* TaNb₂C₃ [Immm]: PBEsol lattice constant a 3.143 Å, lattice constant b 4.438 Å, lattice constant c 9.434 Å, density 10.17 g/cm³, mean distance to the nearest neighbour 2.215 Å, shortest distance between two atoms 2.211 Å
* laurionite-type HPbOBr, (100) surface, thickness t = 3.6 Å: r2SCAN surface energy 0.33 J/m2
* SbNbS₄ [P6̄m2], Mo substitutional on Nb, 1 in every 4 substituted: PBE+D3(BJ) density of states within about 0.4 eV of the Fermi level 0.486 states/eV per atom
* beta-WSi₂, (112̄0) surface, thickness t = 7.6 Å: PBEsol work function 4.66 eV [experiment: WSi2 (I4/mmm): work function 4.7 eV (300 K)]
* ThCr2Si2-type BaPd₂As₂, Pt substitutional on Pd, 1 in every 10 substituted: optB88-vdW density of states within about 0.4 eV of the Fermi level 0.472 states/eV per atom
* YTi₂S₄I [P4/mmm]: MACE-MPA-0 (machine-learned potential) (remark: doubtful: it relaxed to a cell whose proportions differ from the given one's by over 8%) volume 27.2 Å³/atom
* InCu₃O₂ [P2], (100) surface, thickness t = 4.5 Å: LDA ionization potential 5.27 eV
* YSc₂N₃ [Immm], (010) surface, thickness t = 9.4 Å: HSE06 ionization potential 3.89 eV